DFT results

We ran transition-state theory on r²SCAN+rVV10 on the reaction Si2Cl6(g) → Si2Cl5* + Cl* (dissociative adsorption) at two bonded surface atoms (bare Si and bare Si) on otherwise H-passivated Si(110) surface (A_cell = 1.25 nm²) (remark: this method missed its lab check on barriers) and found that its log_10 r for barrier crossing from the gas phase (r in s⁻¹ per unoccupied site, p = 1 Torr, T = 400 °C) is 0.5, its log_10 r for barrier crossing from the gas phase (r in s⁻¹ per unoccupied site, p = 1 Torr, T = 600 °C) is 0.5, its log_10 r for barrier crossing from the gas phase (r in s⁻¹ per unoccupied site, p = 1 Torr, T = 800 °C) is 0.5, its log_10 r for barrier crossing from the gas phase (r in s⁻¹ per unoccupied site, p = 1 Torr, T = 1000 °C) is 0.5, its log10(k_f/s⁻¹) at 400 °C starting from the adsorbed pre-reaction complex is 9.7 and its log10(k_f/s⁻¹) at 600 °C starting from the adsorbed pre-reaction complex is 10.2. We ran transition-state theory on optB88-vdW//r²SCAN+rVV10 on tetrakis(tert-butoxo)hafnium adsorbed on a full inhibitor layer of acetic acid (bound by AcOH + OH* → C2H3O2* + H2O; 3.4 per nm²), less one molecule per cell, on a-SiO2 (4.1 OH/nm²) (1.45 nm² surface unit cell, gas-phase pressure of 10 Pa) (remark: not checked against measurements; one patch of a glass that a learned potential made; the slab has a lower form; with estimated vibrations) and found that its log10 θ_mol,eq (fractional, non-reactive) at 250 °C is -5.6.